compound & space group & method & remark & result \\
\hline
CdZn$_3$STe$_3$ & #160 & LDA & - & electron band mass 0.09 m_0 \\
Ca$_2$LaTaO$_6$ & #148 & r2SCAN & - & hole conductivity effective mass (directional harmonic mean) 2.871 m_0 \\
Sr$_2$Pd$_2$Mn$_2$Si$_3$Ge & #5 & PET-OMat-S (machine-learned potential) & - & volume per atom 18.1 Å³ per atom \\
FrOsF$_6$ & #148 & r2SCAN & doubtful & electron band mass 6.54 m_0 \\
RuCuZn$_2$ & #123 & r2SCAN & - & bulk resistivity at room temperature 8.3 uOhm cm \\
InGaAlAs$_3$ & #8 & HSE06 & - & calculated E$_g$ (direct) 1.389 eV \\
LaIn$_2$ & #227 & HSE06 & - & calculated energy gap 0.00 eV \\
LiNbO3-type ZnGeO3 & R3c & PBEsol & - & static relative permittivity 18.9 \\
CsCl-type AuMg & - & LDA & - & calculated energy gap 0.00 eV \\
CaGa$_2$As$_2$O$_7$ & #155 & OFR2 & - & calculated E$_g$ (direct) 4.029 eV \\
CdInPS & #160 & r2SCAN & - & unit-cell edge length a 4.164 Å; c-axis lattice parameter 20.47 Å; density ρ 4.704 g/cm³; average nearest-neighbor distance 2.536 Å; shortest P–neighbor distance in the first coordination shell 2.532 Å; d$_{max}$ from P to its first coordination shell 2.541 Å \\
LiMgSb & #186 & EV93 & doubtful & electron band mass 0.43 m_0 \\